Simulation summary

Within r2SCAN+rVV10, glassy GeTeSe (atomic ratio Ge:Te:Se = 33:40:27) (remark: a learned potential made the glass) is found to have a high-frequency relative permittivity (ε$_{∞}$) of 11.7 and a static dielectric constant ε$_{0}$ of 20.0.

amorphous Zr83Hf17 oxide was studied in r2SCAN+rVV10 (remark: a learned potential made the glass), where its high-frequency relative permittivity (ε$_{∞}$) equals 4.59 and its static dielectric constant ε$_{0}$ equals 21.7.

Within r2SCAN+rVV10, glassy La–Si–Ti–O (16.6 at.% La, 12.6 at.% Si, 6.9 at.% Ti and 63.9 at.% O) (remark: a learned potential made the glass) is found to have a high-frequency relative permittivity (ε$_{∞}$) of 3.66 and a static dielectric constant ε$_{0}$ of 16.4.

Within r2SCAN+rVV10, glassy Nb–Si–La–O (19.4 at.% Nb, 7.4 at.% Si, 4 at.% La and 69.2 at.% O) (remark: a learned potential made the glass) is found to have a high-frequency relative permittivity (ε$_{∞}$) of 3.81 and a static dielectric constant ε$_{0}$ of 16.7.

Within r2SCAN+rVV10, glassy GeSiTeSe (atomic ratio Ge:Si:Te:Se = 28:20:30:22) (remark: a learned potential made the glass) is found to have a high-frequency relative permittivity (ε$_{∞}$) of 10.7 and a static dielectric constant ε$_{0}$ of 16.6.

amorphous Hf61La39 oxynitride with 39% N was studied in r2SCAN+rVV10 (remark: a learned potential made the glass), where its high-frequency relative permittivity (ε$_{∞}$) equals 5.42 and its static dielectric constant ε$_{0}$ equals 25.3.

Within r2SCAN+rVV10, glassy Si–Al–Ba–O–N (34.3 at.% Si, 4.2 at.% Al, 3.3 at.% Ba, 18 at.% O and 40.1 at.% N) (remark: a learned potential made the glass) is found to have a high-frequency relative permittivity (ε$_{∞}$) of 3.58 and a static dielectric constant ε$_{0}$ of 8.95.

glassy Sn–In–Zn–O (24 at.% Sn, 8.6 at.% In, 3.2 at.% Zn and 64.2 at.% O) was studied in r2SCAN+rVV10 (remark: a learned potential made the glass), where its high-frequency relative permittivity (ε$_{∞}$) equals 4.36 and its static dielectric constant ε$_{0}$ equals 16.5.